Computed values

compound; space group; case; functional; cell volume per atom [Å^3/atom]
CoH5Mg2; I4/mmm; NM calculation; DFT (r2SCAN); 8
AsCa2NiO6; Cmc21; -; r2SCAN+U; 13
AsGa4P4Tl; I-4; -; r2SCAN+rVV10; 22
Ba2Co4La2O11; Pmmm; -; r2SCAN+U; 13